DFT results

Within DFT-PBEsol, Nb6Mo in C2/m is found to have an average volume per atom of 17.2 Å^3/atom.
Within MACE-MPA-0 (machine-learned potential), a (100)-oriented surface of Ti2ZnSn in I4/mmm (8.0 Å thick layer) is found to have a surface energy of 1.37 J/m2.
Sr3ZrAl2O9 in P-3m1 was studied in DFT-HSE06, where its density of states within about 0.4 eV of the Fermi energy equals 0.397 states/eV per atom.
A neutral Ga-on-Sn antisite in LaCu2GaSn in P4/nmm (30-atom cell, from the pure elements) was studied in r²SCAN+SOC (remark: doubtful: it includes the strain energy of another functional's geometry), where its energy of formation equals 0.08 eV.